Simulation summary

1. gaseous V(O)H3, name: trihydridooxovanadium: PBE0-D3(BJ)//ωB97X-D3(BJ) (remark: not checked against measurements) vertical ionisation energy (VIE) 11.78 eV, vertical electron affinity EA_v 1.80 eV, adiabatic electron affinity (AEA) 2.38 eV, anion vertical detachment energy 2.69 eV
2. gaseous SiO2, name: silicon dioxide: PBE0-D3(BJ)//ωB97X-D3(BJ) vertical ionisation energy (VIE) 12.52 eV, IE_ad 12.45 eV
3. β-ZrF4(100) decorated with a single ZrF4 unit, reaction ZrCl* + F* + SiCl4(g) → ZrCl2* + SiFCl3(g) at the added Zr atom (originally bonded to 6 F), 1.54 nm² cell: HSE06-D3(BJ)//r2SCAN+rVV10 (remark: not checked against measurements) energy of reaction for ligand uptake -0.24 eV
4. Si [Fd-3m], ordered alloy with Ge on 1 of 8 Si sites, neutral Si7Ge cell of symmetry P-43m, in tension along [111], other stresses relaxed: r2SCAN strain energy at 1% tensile strain 1.2 meV atom⁻¹, strain energy at 2.5% tensile strain 7.3 meV atom⁻¹, strain energy at 5% tensile strain 28.6 meV atom⁻¹, strain energy at 7.5% tensile strain 62.1 meV atom⁻¹, strain energy at 10% tensile strain 106.4 meV atom⁻¹, strain energy at 12.5% tensile strain 159.3 meV atom⁻¹
5. polar o-ZrO2 co-doped on the cation sublattice with Sc (12.5%) and Ta (12.5%), stress-free, one quasi-random Zr24Sc4Ta4O64 cell, uniform polarization reversal through the tetragonal structure: r2SCAN+rVV10 transition-state volume per cation 33.51 Å3, theoretical electronic band gap (at the transition state) 4.21 eV
6. the aqueous cleavage of the Si-Si bond of Si(OH)2-Si on an edge of a ten-atom cage cut from silicon and capped with H, as on a (100) face (a cluster model of silicon) by OH⁻, 3 further explicit waters, etchant at 1 mol/L, associative path: PBE0-D3(BJ)/SMD//B3LYP-D4 (remark: this method missed its lab check) Gibbs free energy of association of the separated reactants into the reactant complex at 25 °C -25.3 kJ mol⁻¹, relative Gibbs energy of TS1 (Si-O formation, 25 °C, separated reactants taken as zero) 41.7 kJ mol⁻¹, Gibbs free energy of the first intermediate (adduct) relative to the separated reactants at 25 °C 9.4 kJ mol⁻¹, ΔG(IM2) relative to isolated reactants (bond cleaved, new group on central atom, T = 25 °C) -34.3 kJ mol⁻¹, G(TS3, H transfer) − G(isolated reactants) at 25 °C -21.5 kJ mol⁻¹, Gibbs free energy change from the separated reactants to the product complex at 25 °C -87.6 kJ mol⁻¹
7. cyclic adsorbate CH2CH2CH2CHCH on the Si termination of hexagonal MoSi2(10-11): detailed balance with unit sticking on r2SCAN+rVV10//rev-vdW-DF2 (remark: the same calculation in rev-vdW-DF2 missed its lab check on binding energies) common logarithm of the desorption rate coefficient k_des in s⁻¹ at 200 °C 1.0, common logarithm of the desorption rate coefficient k_des in s⁻¹ at 300 °C 3.9, common logarithm of the desorption rate coefficient k_des in s⁻¹ at 400 °C 6.0
8. gaseous tetraethoxozirconium (Zr(OEt)4), C atom (bonded to 2 H, O and C; one of 4 alike), isolated molecule: r2SCAN on r2SCAN+rVV10 geometries Bader atomic charge q(C) in the electronic ground state 0.59 e, C Bader charge (core-hole state, incl. hole charge) -0.52 e
9. diamond (C), hafnium substitutional, neutral, 1e20 defects/cm³: HSE06 (partly with r2SCAN force constants) + T-matrix and Boltzmann transport (remark: the same calculation in r2SCAN missed its lab check; from a small supercell, whose images affect the defect strongly) average phonon-defect scattering rate at 4 THz 560 ns⁻¹, average phonon-defect scattering rate at 6 THz 930 ns⁻¹, average phonon-defect scattering rate at 8 THz 93 ns⁻¹, average phonon-defect scattering rate at 12 THz 74 ns⁻¹, average phonon-defect scattering rate at 16 THz 150 ns⁻¹, average phonon-defect scattering rate at 24 THz 150 ns⁻¹
10. adsorbate-free Si(001)-2×1 with one P atom on the nearest crystallographically similar top site not bonded to the site, reaction AsH3(g) → AsH2* + H* (dissociative adsorption) at the two atoms of one dimer (bare Si and bare Si), 2.36 nm² cell: rev-vdW-DF2//r2SCAN+rVV10 (remark: r2SCAN+rVV10 missed its lab check on barriers; the adsorbed state is at another site) activation energy with respect to the adsorbed reactant 0.60 eV
11. free pair of neutral arsenic atoms, lowest electronic state found, spin-unrestricted: scalar-relativistic r2SCAN ⟨S²⟩ value at R = 0.6 Å 2.04, ⟨S²⟩ value at R = 0.7 Å 0.00, ⟨S²⟩ value at R = 0.8 Å 0.00, ⟨S²⟩ value at R = 0.9 Å 0.00, ⟨S²⟩ value at R = 1 Å 0.00, ⟨S²⟩ value at R = 1.1 Å 0.00
12. Al2O3 (amorphous, 7.2 surface F per nm²), surface Al atom (bonded to F and 4 O, and to N of the adsorbate; 1.7 Å below the adsorbate-free surface's top heavy atom) beside intact adsorbed N2H4, coverage 0.90 per nm²: r2SCAN on r2SCAN+rVV10 geometries (remark: one small patch, and a learned potential made the glass; the surface is metastable, as it has a lower form) Bader atomic charge q(Al) in the electronic ground state 2.51 e, Al Bader charge (core-hole state, incl. hole charge) 2.95 e
13. α-cristobalite SiO2(101) with an F coverage of 4.9 nm⁻², etch step (*O)2SiF2 + HF(g) + H2O(g) → (*O)SiF3 + *OH + H2O(g) (HF breaking the Si-O back bond, with H2O as the proton's relay; once the site has reacted with 1 HF), 1.63 nm² cell: RPBE//r2SCAN+rVV10 (remark: r2SCAN+rVV10 missed its lab check on barriers) reaction barrier with respect to the adsorbed reactant 0.97 eV, saddle-point energy relative to the separated reactants 0.66 eV, activation energy of the reverse reaction, measured from the adsorbed products 0.69 eV
14. hydroxyl-terminated monoclinic HfO2(-111) with 2.3 terminal and 2.3 bridged OH per nm², band of the Si-O stretch of O bonded to Hf and Si (one mode per cell) at the reacting site after the step O-H* + SiMe2(NMe2)2 → O-SiMe2(NMe2)* + HNMe2, 1.3 nm² cell: PBEsol (remark: not checked against measurements; the product may have lower forms; rough, from few k-points) IR band intensity per simulation cell (sum over both field directions parallel to the surface) 210 km/mol
15. V_O near the a-Al2O3/a-InGa3Zn2O8 interface, 5.2 Å into the amorphous Al2O3 from interface 1, total charge +1, reaction: H in the O vacancy → the vacancy + H on a nearby anion: r2SCAN + transition-state theory with a kT/h prefactor (remark: one path at one site in one model; not checked against measurements) log10 of the forward rate constant (s⁻¹) from the ZPE-corrected barrier at 125 °C -17.9, log10 of the forward rate constant (s⁻¹) from the ZPE-corrected barrier at 400 °C -5.1
16. Si0.5Ge0.5(100) 2×1 with a single H bonded to each dimer atom, etch step H(g) → H (on its neighbour Ge), with the surface's Ge-Ge parted (the first reaction of H• near the Ge-Ge back bond of (*Ge)2(*SiH)GeH), 1.22 nm² cell: r2SCAN+rVV10 (remark: one random arrangement of the alloy) new Ge–H bond length in the product 1.56 Å
17. bare W(110), (cyclopentadienyl)tris(dimethylamido)hafnium adsorbed on a full inhibitor layer of ethanol (bound by EtOH → C2H5O* + ½ H2; 6.7 per nm²), 1.48 nm² cell, gas at 10 Pa: transition-state theory on optB88-vdW//r2SCAN+rVV10 (remark: not checked against measurements; with estimated vibrations) log10 θeq of the intact molecule at 250 °C, neglecting reactions -6.8
18. Ru_6 cluster adsorbed on Cu(100), unreacted with the surface: PBEsol (remark: the same calculation in r2SCAN+rVV10 missed its lab check) energy of the heaped or upright form less the flat-lying form 0.74 eV
19. Zr-doped BaTiO3 perovskite (2 Zr replacing Ti per 8 f.u.), one quasi-random cell, stress-free, space group Cm, pseudocubic axes a ≤ b ≤ c: LDA (remark: the same calculation in PBEsol on the r2SCAN+rVV10 structure missed its lab check) ε∞,aa 5.74, high-frequency dielectric constant along b 5.74, high-frequency dielectric constant along c 5.43
20. gaseous nPrSH⁻, doublet, in loosely held pieces, anion of: 1-propanethiol: ωB97X-D3(BJ) (remark: the ion is at best metastable) zero-point energy correction 2.604 eV
21. In2O3 (amorphous), In atom (bonded to 6 O; 3.62 Å from the defect) at an O vacancy holding one H (charge +1; as H on metal; the missing O was bonded to 3 In; nearest metals In at 1.6 Å, In at 2.2 Å, In at 2.4 Å, In at 3.1 Å and In at 3.8 Å): HSE06 on r2SCAN geometries (remark: such values missed their lab check, which had only other elements; a learned potential made the glass; includes a lasting rearrangement of the glass) ¹¹⁵In quadrupolar coupling constant C_Q 212 MHz
22. MoP [P-6m2], free-standing 0.8 nm thick (0001) film, 5 atomic layers, both faces Mo-terminated: PBEsol on rescaled r2SCAN geometries (remark: not checked against measurements) excess energy with respect to bulk at 0 K with metallic molybdenum as the reference for surplus atoms 0.799 eV per atom, excess energy normalised by nominal surface area (T = 0 K, extra atoms referred to molybdenum metal) 3.58 J/m²
23. Al3Ta [I4/mmm], (213) surface, outer planes as cut: Al/Al/Al/Ta at depths of 0.0/0.4/0.7/1.1 Å, axes: 3.8 × 3.8 × 8.6 Å: rev-vdW-DF2 (remark: not checked against measurements) work function φ 4.47 eV; vs experiment: Al3Ta (phase not stated): work function 3 eV (1500 K, approximate)
24. orthorhombic Hf0.5Zr0.5O2(100) on amorphous SiO2, Zr atom (bonded to 1 H at 1.97 Å and 7 O at 2.03 to 2.38 Å; bonded to the added H; 1.0 Å into the orthorhombic Hf0.5Zr0.5O2 from the interface) at interstitial H (charge -1; 1.1 Å into the orthorhombic Hf0.5Zr0.5O2 from the interface) in a stack: r2SCAN ΔSCF on HSE06 geometries (remark: atoms' shifts narrowly missed their lab check; one small model of the interface; the alloy is an ordered stand-in) Zr 3d core-level shift relative to the same atom in the defect-free structure -0.67 eV